Calculated properties

[HISS] K3BAs2 (space group C2/c): calculated smallest direct gap = 2.610 eV
[HSE06+D3(BJ)] HfTaSSe3 (space group P3m1), iodine substituting for sulfur, 1 in 4 (remark: doubtful: the average over energy may be far from the value at the Fermi level itself, and can even change the other way): density of states within about 0.4 eV of the Fermi level = 0.246 states/eV per atom
[PBEsol+DMFT] (001)-oriented Co2Cu5 surface (space group C2/m), 7.6 Å film: largest lasting moment of a d shell in the paramagnet = 1.734 μB, largest instantaneous moment of a d shell = 1.880 μB
[r²SCAN+SOC] Ca2Pt3PdSi4 (space group C222), antimony substituting for silicon (site 2 of 3), 1 in 12: density of states within about 0.4 eV of the Fermi level = 0.408 states/eV per atom
[r2SCAN meta-GGA] Ti2AgAl3 (space group R-3m), neutral aluminum-site vacancy, 24-atom cell: density of states within about 0.4 eV of the Fermi level = 0.536 states/eV per atom, spin polarisation near the Fermi level = -19.69 %
[r2SCAN meta-GGA] Zr2Ta2MoC5 (space group Imm2), boron substituting for carbon (site 2 of 5), 1 in 15: density of states within about 0.4 eV of the Fermi level = 0.305 states/eV per atom
[HSE06 hybrid DFT] blossite (copper divanadate), (010) surface plane, 10.2 Å film (remark: not the ground state): surface energy = 0.40 J/m2
[HISS] (001)-oriented Sc5TiIn6 surface (space group Immm), 6.6 Å film: density of states within about 0.2 eV of the Fermi level = 0.577 states/eV per atom, spin polarisation near the Fermi level = -12.09 %, largest spin moment on one atom = 1.732 μB